Computed values

Compound & Space group & System & Method & Remark & Result \\
\hline
MoWS$_{3}$Se & P3m1 & +1.5% axial strain in the [1-100] direction & PET-OMat-S+D3(BJ) (machine-learned potential) & - & strain energy 2.366 meV per atom; axial stress under uniaxial loading (tensile positive) 2.824 GPa \\
BiSbTe$_{3}$ & - & atomically thin sheet, biaxial in-plane strain ε = +0.8% & PET-OMAD-S (machine-learned potential) & - & strain energy 0.724 meV per atom; average in-plane stress (tensile positive) 0.449 N/m \\
half-Heusler TiCoAs & F-43m & +4.5% shear strain between [001] and [110] & r2SCAN & - & strain energy 9.310 meV per atom; stress in shear 4.588 GPa \\
RbCl & Pm-3m & +1% (111) biaxial strain & PBE & - & strain energy 0.316 meV per atom; mean in-plane stress (negative in compression) 0.217 GPa \\
MgS & P63mc & +1.5% biaxial strain in the (0001) plane & PET-MAD-S 1.6 (machine-learned potential) & - & strain energy 3.334 meV per atom; mean in-plane stress (negative in compression) 1.548 GPa \\
MoWSe$_{4}$ & P-6m2 & (0001) plane strained biaxially by +4.5%, remaining dimensions unchanged & GFN1-xTB (tight binding) & - & strain energy 40.99 meV per atom; mean in-plane stress (negative in compression) 6.939 GPa \\
α-Zn$_{3}$P$_{2}$ & - & uniaxial [100] strain of +1.6%, laterally clamped & PBE & - & strain energy 1.464 meV per atom; axial stress under uniaxial loading (tensile positive) 1.879 GPa \\
Pt$_{6}$GeSi$_{2}$ & P-62m & (0001) plane strained biaxially by +2%, remaining dimensions unchanged & PBE & doubtful & strain energy 13.50 meV per atom \\